First-principles data

Formula; Symmetry; measured; Method; Remark; E_f [eV atom⁻¹]
H2NiO2; P3m1, #156; H2NiO2 (P-3m1): formation enthalpy -529.7 kJ/mol (298 K); r2SCAN+rVV10; not the ground state; -0.89
Ga2CuAgSe4; I-4, #82; -; SCAN; doubtful: it includes the strain energy of another functional's geometry; -0.49
ScTi2La3O9; P4/mmm, #123; -; PBEsol; -; -3.33
CuNi; P4/nmm, #129; -; PBE; -; 0.02
ZrGeSi2O8; P3m1, #156; -; MACE-MPA-0 (machine-learned potential); -; -2.68
FeMgCsF6; Imma, #74; -; PBE+U; -; -3.22
CsCNTe; Pnma, #62; -; MACE-MPA-0 (machine-learned potential); doubtful: it relaxed to a cell whose proportions differ from the given one's by over 8%; -0.28
Ge3Hf3N8; Pm, #6; -; PBE; -; -0.79
ZnPb5S5Se; P2, #3; -; PBEsol; -; -0.48
BiIn2GaO6; R3; -; LDA; -; -1.87
BiTi2LaO6; R32, #155; -; LDA; doubtful: it includes the strain energy of another functional's geometry; -3.04
NaCl-type thallous iodide; -; TlI (Cmcm): formation enthalpy -123.8 kJ/mol (298 K); rev-vdW-DF2; -; -0.86
MoSTe; R3m; -; rVV10; -; -0.52
SnNaSc; F-43m, #216; -; PBEsol; -; 0.16
MoWS2Se2; P3m1, #156; -; PBE+D3(BJ); -; -0.80
Ni2PdCo2Fe5; P4/mmm, #123; -; PBEsol; -; 0.05